First-principles data

| crystal | symmetry | case | method | remark | result |
|---|---|---|---|---|---|
| As1 Au1 Cu1 K4 P1 | Cm | - | vdW-DF-C09 | - | cell volume per atom 26.5 Å³/atom |
| In1 Sr1 Zn2 | R3m | - | rev-vdW-DF2 | - | DOS within ~0.2 eV of E$_F$ 0.449 states/eV per atom; mean magnitude of the group velocity on the Fermi surface 6.379 10⁵ m/s |
| YCo2B2C | I4/mmm | - | SevenNet-0 (machine-learned potential) | - | cell volume per atom 10.8 Å³/atom |
| O6 Th1 Zr2 | C2/m | - | SevenNet-0 (machine-learned potential) | - | bulk elastic modulus 125 GPa |
| Ag6 Al1(101) | I4/mmm | 8.7 Å film | LDA | doubtful: it includes the strain energy of another functional's geometry | surface energy 1.31 J/m^2 |
| Au3 Ga1 Mg4(110) | P4/mmm | 11.6 Å film | PBEsol+D3(BJ) | - | DOS within ~0.2 eV of E$_F$ 0.356 states/eV per atom |
| Cs2 O13 V5 | I4mm | $\mathrm{Vac_{O}}$[0] defect (site 3 of 4), 40-atom cell | HSE06 | - | calculated occupied-unoccupied gap 2.043 eV; net magnetic moment of the simulation cell (spin only) 4 Bohr magnetons; largest on-site spin moment 1.339 Bohr magnetons |
| Ca2 Cu2 Sn1(010) | C2/c | 5.6 Å film | r²SCAN | - | electron work function 2.64 eV |
| Cd3 Mg5 S8 | P$\bar{4}$ | $\mathrm{Cu_{Cd}}$ defect (site 1 of 2), 1 in 6 | PBEsol | - | net magnetic moment of the simulation cell (spin only) 1 Bohr magnetons; largest on-site spin moment 0.366 Bohr magnetons |
| M'-type dysprosium tantalate | - | - | PBEsol | not the ground state | largest on-site spin moment 4.853 Bohr magnetons |
| NiAu3 | P4/mmm | - | HSE06 | - | DOS within ~0.2 eV of E$_F$ 0.322 states/eV per atom; mean magnitude of the group velocity on the Fermi surface 7.930 10⁵ m/s |
| Ca4 Cu1 Ir1 | C2/c | - | r2SCAN+SOC | - | DOS within ~0.4 eV of E$_F$ 0.522 states/eV per atom |
| Na2CrF4 | P21/c | (010) surface, 18.7 Å film | vdW-DF-C09 | doubtful: it includes the strain energy of another functional's geometry | surface energy 0.60 J/m^2 |
| Ir2 Mo1(100) | Pnma | 4.8 Å film | r²SCAN | - | surface energy 2.95 J/m^2 |
| Mg1 Rh5 Zn4(110) | P4/mmm | 4.2 Å film | PBEsol | - | DOS within ~0.2 eV of E$_F$ 1.631 states/eV per atom |
| Hf2 Se10 Sn3 | C2/m | 2D form, 2 layers | optB88-vdW | - | calculated bandgap energy 0.00 eV |
| La3Co | Pnma | (100) surface, 3.5 Å film | PBEsol | - | DOS within ~0.2 eV of E$_F$ 2.011 states/eV per atom |
| Ba6 Bi2 K3 O3 Sb1 | C2/m | - | SevenNet-l3i5 (machine-learned potential) | - | transverse sound velocity v$_t$ of the polycrystalline aggregate 1.735 km s⁻¹; Debye temperature (elastic) 181.8 K |
| Cu2 Ge1 Ni1 O5 | C2/m | - | LDA | - | calculated bandgap energy 0.00 eV |
| Al1 Au2 Ca2(100) | C2/c | 4.9 Å film | PBEsol | - | surface energy 0.77 J/m^2 |
| fluorite calcium fluoride | - | $\mathrm{Nb_{Ca}}$ defect, 1 in 8 | r²SCAN | doubtful: the run may have ended in a false, metastable or unconverged electronic or spin state | calculated occupied-unoccupied gap 0.000 eV |
| KAuC2 | P4/mmm | (110) surface, 12.0 Å film | optB88-vdW | doubtful: it includes the strain energy of another functional's geometry | surface energy 0.27 J/m^2 |
| In1 Rh7 | Fm$\bar{3}$m | $\mathrm{V_{Rh}}$[0] defect (next to 2 In and 10 Rh), 32-atom cell | r2SCAN+rVV10 | - | DOS within ~0.4 eV of E$_F$ 1.047 states/eV per atom |
| Fe1 Nb6 Sn1 | Pm$\bar{3}$ | - | LDA | - | DOS within ~0.4 eV of E$_F$ 1.083 states/eV per atom |
| Pd2B | Pnnm | Ni substituting for Pd, 25% Ni | PBEsol | - | DOS within ~0.4 eV of E$_F$ 0.297 states/eV per atom |
| Ti8O15 | P-1 | - | AM05+SOC | - | DOS within ~0.4 eV of E$_F$ 0.514 states/eV per atom; largest on-site spin moment 0.323 Bohr magnetons; largest absolute orbital contribution to an atom's magnetic moment 0.005 Bohr magnetons |
| Hf3 O1(11$\bar{2}$0) | P6$_3$22 | 11.0 Å film | r²SCAN | - | DOS within ~0.2 eV of E$_F$ 0.650 states/eV per atom |
| Ga5N3S3 | Pmm2 | - | r²SCAN | - | formation energy per atom -0.61 eV per atom |
| Ge3S2I2 | C2/m | sheet, 1 layer | rVV10 | - | electron affinity (EA) 4.23 eV |
| Al3 Fe1 Rh2(110) | P4/mmm | 8.3 Å film | r²SCAN | - | electron work function 4.78 eV |
| Nb2WS4Se2 | - | sheet | LDA | doubtful | electron work function 6.22 eV |
| HMnOCl | Cmc21 | Al substituting for Mn, 1 in 8 | r²SCAN | - | net magnetic moment of the simulation cell (spin only) 4 Bohr magnetons; largest on-site spin moment 4.378 Bohr magnetons |